First-principles data

1. Rh2CoNi2Al5 (space group C2/m), (100) surface, 5.9 Å film: PBEsol mean density of states in a window of roughly ±0.2 eV centred on EF 0.306 states/eV per atom
2. InGaAsSb (space group R3m), (11-20) surface, 8.6 Å film: PBE electron affinity χ 3.75 eV
3. LiVOS (space group R3m), (11-20) surface, 5.9 Å film: PBEsol (remark: doubtful: the cells may differ in a second way, such as a distortion that only some of them made, so their differences needn't come from the stated change) ⟨dNN⟩ 1.954 Å, extent of the slab's atomic coordinates along the surface normal 5.698 Å, shortest interatomic distance 1.782 Å
4. ordered Hf0.5Ti0.5Si(100) (space group Pmn21, #31), 5.5 Å film: PBEsol work function φ 4.01 eV
5. Cu2ScGaO4 (space group P-3m1, #164): PBE0 calculated largest gap near EF 3.281 eV, calculated energy separation between the highest filled and lowest empty states 3.281 eV
6. CoFe (space group Cmmm), (010) surface, 4.0 Å film: PBE work function φ 3.56 eV
7. β-zirconium nitride chloride, two-dimensional (2D) nanosheet, 2 layers: vdW-DF-C09 ionization energy 6.61 eV
8. Mg2GeSiN4 (space group Pc, #7): PBE a 5.129 Å, unit cell dimension b 6.591 Å, lattice constant c 5.425 Å